Calculated properties

fourth transition state in the aqueous cleavage of the Mo-O bond of MoO2(OH)-OMoO2OH (a cluster model of MoO3) by acetic acid, 3 further explicit waters, etchant at 1 mol/L, a path on which the metal first binds the new group; at this point: Mo-O breaks by ωB97M-V/SMD//B3LYP-D4 -> intrinsic atomic orbital charge on the central Mo 1.90 e, intrinsic atomic orbital charge on the leaving O -0.78 e